Computed values

MgZrN2 (magnesium zirconium nitride) (I4_1/amd, No. 141), self-localized electron; DFT (r2SCAN) (remark: no self-trapped carrier was found); polaron self-trapping energy: 0.00 eV
InGaZnO4 (indium gallium zinc oxide) (P2/m, No. 10), V_Zn-V_Zn, long-range-ordered alloy; hybrid DFT (HSE06) (remark: v_Zn–v_Zn(0) can rearrange into a lower defect; v_Zn–v_Zn can rearrange into a lower defect); E_b (> 0 is attractive) for Fermi level in the middle of the gap: 0.64 eV
Y2MoTiO7 (I4_1/a, No. 88), disordered solid solution; hybrid DFT (HSE06); theoretical band gap: 1.45 eV
V5MoFe2 (I4/mmm), (101) surface, ending in V2MoFe over V3Fe; DFT (r2SCAN); vacuum work function: 4.49 eV
BaTi2O5 (C2); DFT (r2SCAN); E_hull: 5 meV per atom; atomisation energy per atom: 6.59 eV/atom; calculated density: 5.09 g/cm^3; vs experimental value: density 5.2 g/cm³ (monoclinic, single crystal)
MgCd3O4 (magnesium cadmium oxide) (Pmmm, No. 47), point defect Li_Mg, in the growth regime where the defect forms most readily; r2SCAN with HSE06 band edges; E_form (E_F at midgap): 0.29 eV
alpha-quartz GeO2 (P3_121, No. 152), V_O-V_O; DFT (r2SCAN) (remark: at or just beyond a band edge in HSE06); double acceptor level (-1/-2) above E_v: 4.54 eV
Ba3Au2 intermetallic (R-3m, No. 166); r2SCAN+rVV10; mean atomic volume: 43.1 A^3/atom
Ge5TeSe4 (C2/m, No. 12); DFT (r2SCAN); closest Ge–Se contact distance: 2.69 Å; closest Ge–Te contact distance: 2.91 Å
BiI3 (bismuth iodide) (P-31m, No. 162), point defect Mg_Bi, at the chemical potentials of the host's decomposition phases; r2SCAN+rVV10 with HSE06 band edges (remark: further charges may be stable); E_form (E_F at midgap): 0.57 eV
β-CrPO4(010) (Cmcm, No. 63), half a layer of Cr termination above 2 O, from the bulk band edges; r2SCAN+U; ionization potential (IP): 8.56 eV
BaYAgSe3 (Cmcm), Ag vacancy, in the growth that favours it most; r2SCAN+rVV10 with HSE06 band edges; E_form (E_F at midgap): -0.08 eV